DFT results

Task: estimate the PBEsol result for Zn substituting for Al at the Σ3 (111)[1-10] symmetric tilt grain boundary in CsCl-type RuAl (1.62 solute atoms per nm²) (remark: not checked against measurements).
Answer: segregation energy from the same sort of site in bulk RuAl (negative if bound) (most stable site) -0.59 eV